Q: What does vdW-DF3-opt1 give for a (11-20)-oriented In3CuCo surface [P3m1] (4.4 Å thick)?
A: The electron work function is 4.35 eV.